* trigonal SnSi3 (No. 156): MACE-MPA-0 (machine-learned potential) elastic constant C44 28.42 GPa
* MgAl2HfO6 (I-42m): PBEsol mass per unit volume 6.277 g/cc, mean nearest-neighbour distance 1.910 Å, lattice constant a 5.100 Å, unit cell dimension c 7.174 Å, mean bond length between the Mg site and its 20 nearest neighbours 2.791 Å
* eta-AuSn4 (No. 68), -0.5% biaxial strain in the (001) plane: WC DOS within ~0.2 eV of EF 0.443 states/eV per atom
* orthorhombic W6Ag (No. 69), -1.6% biaxial strain in the (100) plane: PET-OMAD-S (machine-learned potential) total energy per atom referenced to zero strain 8.609 meV/atom, average in-plane stress (tensile positive) -5.578 GPa